DFT results

a film of Xe(111) on RbLaSe₂(0001) was studied in r2SCAN+rVV10, where its work of interfacial separation equals 0.118 J/m^2, its minimum distance across the interface d_min equals 3.94 Å and its interface dipole potential equals 0.283 eV. the Ru(0001)/CdCl₂(0001) contact, coincidence cell 2 was studied in r2SCAN+rVV10 with HSE06 band edges (remark: this method failed a lab check: a barrier's change between two metals on one substrate), where its φBn equals 0.489 eV and its φBp equals 4.37 eV. Within r²SCAN, cubic AlWMn₂ [Fm3̄m] is found to have a ρ of 9.34 g/cm³, a decomposition energy ΔEd (compound minus competing phases) of 93 meV atom⁻¹, a cohesive energy of 4.58 eV atom⁻¹ and a Fermi-level density of states of 0.38 per eV per atom. the CuInSe₂(110)/AlInAs₂(100) [zincblende (110)] heterojunction was studied in r2SCAN+rVV10 with HSE06 band edges, where its valence band offset ΔEv (positive if lower in AlInAs₂) equals -0.140 eV and its conduction band offset ΔEc (positive if lower in AlInAs₂) equals -0.796 eV.